r²SCAN predicts that Li migration by the vacancy mechanism in Ta2AlC [P63/mmc] (on Al's site, paired with a vacancy of Al) (remark: this method missed its lab check; diffusion in real samples may be far faster) has a Q with thermal equilibrium vacancies (relative to bulk Al) of 3.95 eV.